Computed values

AuNa5O2S (No. 123) (-2.4% biaxial (001) strain at constant perpendicular cell length) was studied in DFT (PBE), where its mean nearest-neighbor separation equals 2.259 Å, its d_min(S–first shell) equals 2.991 Å and its maximum first-shell bond length around sulfur equals 3.169 Å.